Computed values

compound & space group & system & functional & result \\
\hline
(001)-oriented CoAsTe surface & P2₁3 & 5.9 Å film & r2SCAN+rVV10 & ionization potential 4.94 eV \\
FeCo₇Ni₄ & Cm & Cu_Ni (next to 3 Co, 2 Fe and 7 Ni), 1 in 12 & DFT (r2SCAN) & DOS within ~0.4 eV of E_F 0.889 states/eV per atom; spin polarization around the Fermi energy -67.07 %; net μ_spin per cell 55.03 Bohr magnetons; maximum atom-resolved spin moment 2.955 Bohr magnetons \\
HfNiPdSn & F-43m & - & DFT (PBEsol) & DOS within ~0.4 eV of E_F 0.487 states/eV per atom; ΔH_mix relative to HfPd₂Sn (Fm-3m) and HfNi₂Sn (Fm-3m) 35.46 meV atom⁻¹ \\
Ti₆N₂O & P-31m & Bi_Ti, 5.56% Bi & hybrid DFT (HSE06) & DOS within ~0.4 eV of E_F 0.354 states/eV per atom \\